Sn2WF8 (C2/m)
functional: r2SCAN+U+rVV10 shifted to the HSE06 gap
theoretical onset above band gap: 1.14 eV
onset of direct absorption at 10 per μm: 4.37 eV
direct absorption at 589 nm: 0.18 per μm
efficiency of an ideal solar cell 0.5 μm thick by direct absorption: 3.7 %

rhombohedral AgLaSSe (R-3m, rhombohedral)
functional: r2SCAN+rVV10
mean electron mass: 0.59 m_e

monoclinic Al2CrInS6 (C2/c, monoclinic)
functional: r2SCAN
net moment: 0.30 μB/atom

tetragonal LiLuOSe (P4/nmm, tetragonal)
functional: r2SCAN
volume: 16.2 Å³/atom

tetragonal CuIr2La5 (I4/mcm, tetragonal)
functional: r2SCAN
states at the Fermi level per eV per atom of its element (La 5d): 1.23
states at the Fermi level per eV per atom of its element (La 4f): 0.13
states at the Fermi level per eV per atom of its element (Ir 5d): 0.28
states at the Fermi level per eV per atom of its element (Cu 3d): 0.085

tetragonal CdF6FeK2 (I4/mmm, tetragonal)
functional: r2SCAN+U shifted to the HSE06 gap
refractive index at long wavelengths: 1.49
electronic permittivity: 2.23
refractive index at 589 nm: 1.51
birefringence at long wavelengths: 0.001
birefringence at 589 nm: 0.001
onset of direct absorption at 1 per μm: 5.28 eV

monoclinic Ba2Cu2HfS5 (C2/m, monoclinic)
functional: HSE06
theoretical band gap: 1.07 eV

CaLaPt4 (F-43m)
functional: r2SCAN
remark: metallic, and in good metals electrons carry most of the heat
electronic thermal conductivity by Wiedemann Franz at 300 K: 22 W/(m K)
bulk over shear modulus: 2.49
longitudinal sound speed: 4.13 km/s
transverse sound speed: 2.11 km/s
mean sound speed: 2.36 km/s
Debye temperature: 262 K
minimum lattice thermal conductivity: 0.64 W/(m K)

rhombohedral CoMo3Zr2 (R-3m, rhombohedral)
functional: r2SCAN
quadrupole coupling size (Mo): 2.78 MHz
highest NQR line (Mo): 0.780 MHz
field gradient Vzz (Co): -4.20 ×10²¹ V/m²
field gradient's asymmetry (Co): 0.48
quadrupole coupling size (Co): 42.6 MHz
highest NQR line (Co): 8.91 MHz

rhombohedral AsBr8Co2Cs (R-3, rhombohedral)
functional: HSE06
theoretical band gap: 3.26 eV

orthorhombic B4CrV3 (Pmm2, orthorhombic)
functional: r2SCAN
shear modulus: 247 GPa
Young's modulus: 579 GPa
Poisson ratio: 0.17
density: 5.87 g/cm³
hydrostatic bulk modulus: 295 GPa
universal anisotropy index: 0.11

monoclinic O12Pt2Y5 (C2/m, monoclinic)
functional: r2SCAN
elastic constant (C44): 56.6 GPa
elastic constant (C55): 68.0 GPa
elastic constant (C66): 58.7 GPa
elastic constant (C15): 15.1 GPa
elastic constant (C25): -3.7 GPa
elastic constant (C35): -7.8 GPa

InAl4Sb5 (Imm2)
functional: r2SCAN+rVV10 shifted to the HSE06 gap
refractive index at long wavelengths: 3.22
electronic permittivity: 10.3
refractive index at 589 nm: 3.89
birefringence at long wavelengths: 0.017
birefringence at 589 nm: 0.029
onset of direct absorption at 1 per μm: 2.01 eV

tetragonal Ni9Si2Zn (P4/mmm, tetragonal)
functional: r2SCAN
width of hyperbolic range: 0.00 eV
mean interband ε2 from 800 to 2500 nm: 61

tetragonal Cl2FFeK (P4/mmm, tetragonal)
functional: r2SCAN+U
energy of formation: -2.04 eV/atom

tetragonal Ir6MoTi (P4/mmm, tetragonal)
functional: r2SCAN
interband ε2 (0.5 eV): 21
interband ε2 (0.75 eV): 39
interband ε2 (1 eV): 46
interband ε2 (1.25 eV): 56
interband ε2 (1.5 eV): 50
interband ε2 (2 eV): 48

cubic AuCaSnY (F-43m, cubic)
functional: r2SCAN
wavelength (dip in reflectance): 700 nm
reflectance (dip in reflectance): 43 %

Hf2TiGa2 (P4/mbm)
functional: r2SCAN
net moment: 0.00 μB/atom

monoclinic Ca3Ga2Sn4 (C2/m, monoclinic)
functional: r2SCAN
interband ε2 (3 eV): 19
interband ε2 (5 eV): 5.6

monoclinic AlCo4Fe (C2/m, monoclinic)
functional: r2SCAN
volume: 11.4 Å³/atom

tetragonal BaCu2GaSn (P4/nmm, tetragonal), Sn-119 Moessbauer spectrometry
functional: r2SCAN
isomer shift against CaSnO3 or SnO2 (Sn): 2.10 mm/s
quadrupole splitting (Sn): 1.60 mm/s
field gradient Vzz (Sn): -19.3 ×10²¹ V/m²
field gradient's asymmetry (Sn): 0.00

triclinic C18H10CuN4O4 (P-1, triclinic)
functional: r2SCAN+rVV10
electrons per atom (filled shells, N 2p): 3.4
band centre from the valence band top (filled shells, N 2p): -4.43 eV
electrons per atom (filled shells, H 1s): 0.7
band centre from the valence band top (filled shells, H 1s): -6.04 eV

orthorhombic AgSSc3 (Pnma, orthorhombic)
functional: r2SCAN
absorption of a small sphere in water (400 to 700 nm): 24 μm²/μm³
absorption of a small sphere in water (700 to 1350 nm): 6.8 μm²/μm³

tetragonal AuNi (P4/nmm, tetragonal)
functional: r2SCAN
reflectance (450 nm): 57 %
reflectance (550 nm): 66 %
reflectance (633 nm): 72 %
reflectance (650 nm): 73 %